Simulation summary

bare Mo(110), (diethylamino)trimethylsilane adsorbed, 1.12 nm² cell | r²SCAN+rVV10 | change in the cell's dipole moment on adsorption (positive if its positive end points outward) 0.88 e Å | adsorption-induced work function change -1.45 eV | shift in the adsorption energy due to zero-point vibrations -0.05 eV | entropy change on adsorption (harmonic approximation, 250 °C, 1 bar) -209 J/(mol K)
aqueous conversion of [WF6(H2O)] (capped trigonal prismatic, singlet) to [WF6(H2O)2] (square antiprismatic, singlet), equation balanced using liquid H2O | ωB97M-V/SMD//B3LYP-D4 with 12 explicit outer waters and a learned potential's vibrations (remark: not checked against measurements; unsure by about 10 kJ/mol; a species often fell apart among outer waters) | standard Gibbs energy change at 25 °C 3.0 kJ/mol